We ran HSE06 on r2SCAN geometries on an O atom (bonded to 2 Ga and 1 Zn; 2.91 Å from the defect) at an O vacancy (charge 0; the missing O was bonded to 2 In and 1 Ga; nearest metals Ga at 1.4 Å, In at 1.7 Å, In at 2.3 Å, Ga at 3.3 Å and Zn at 3.8 Å) in a-InGaZnO4 at a low density of 4.75 g/cm³ (remark: such values missed their lab check; a learned potential made the glass) and found that its quadrupole coupling C_Q of ¹⁷O is -4.72 MHz.
When the etch step NF3(g) → F (on 1 Ti) + NF2 (on 1 Ti) (NF3 breaking its N-F bond) on bare TiC(100) (1.21 nm² cell) is calculated with r2SCAN+rVV10 (remark: not checked against measurements; the path was followed in a higher electronic state), the reaction energy (from the separated reactants to the product) is -2.13 eV.
We ran LAK on r2SCAN geometries on an O atom (bonded to 3 Ga; 2.58 Å from the defect) at an O vacancy (charge +2; the missing O was bonded to 3 Ga; nearest metals Ga at 2.0 Å, Ga at 2.1 Å, Ga at 2.5 Å, In at 3.0 Å and Ga at 3.3 Å) in non-crystalline In-Ga oxide of metal composition In:Ga = 1:5 (remark: such values missed their lab check; a learned potential made the glass) and found that its quadrupole coupling C_Q of ¹⁷O is 6.74 MHz.
We ran rev-vdW-DF2//r2SCAN+rVV10 on the reaction Zr(NMe2)3* + F* + Ga(NMe2)3(g) → Zr(NMe2)4* + GaF(NMe2)2(g) at a top Zr atom (originally bonded to already come out onto the surface, 6.4 Å from its site, and has 6 F) on m-ZrO2(-111) fluorinated to 18.0 F per nm² (reconstructed surface, 1.33 nm² cell) (remark: not checked against measurements; a state may be metastable; includes a rearrangement of the surface; the surface has many rebuilt forms, and lower ones may exist; the surface is metastable, as it has a lower form) and found that its reaction energy of the ligand's uptake is 0.18 eV.